First-principles data

- KNaSe [F-43m]: SevenNet-l3i5+D3(BJ) (machine-learned potential) incompressibility 21 GPa
- Cu [Fm-3m], (001) surface, 8.9 Å film: LDA γ_surf 1.97 J m-2; vs experimental value: Cu (Fm-3m): mean surface energy = 1.78 J/m²
- Pd₃Rb₂Se₄(010) surface [Fddd, #70], slab thickness = 11.3 Å: revPBE work function Φ 3.79 eV
- BeO [P42/mnm], (001) surface, 12.1 Å film: GGA-PBEsol average nearest-neighbor distance 1.592 Å, vertical distance between the film's topmost and bottommost nuclei 10.73 Å, minimum distance between any two atoms 1.557 Å
- TaGe₂ [P3₂12, #153], neutral interstitial H atom (Hᵢ), periodic cell with 27 atoms: r²SCAN density of electronic states g(E) within roughly 0.4 eV on either side of the Fermi level 0.287 states/eV per atom
- CuNi(001) surface [C2/m, #12], slab thickness = 4.2 Å: AM05 calculated band gap Eg 0.00 eV
- cristobalite-type BPO4 [I-4], neutral P vacancy, 30-atom cell: SCAN net spin magnetisation per cell 1 μB, largest atomic spin magnetic moment 0.204 μB
- Cu₂NiCo(110) surface [Pmmm, #47], slab thickness = 6.1 Å: GGA-PBEsol magnetization M 0.54 μB per atom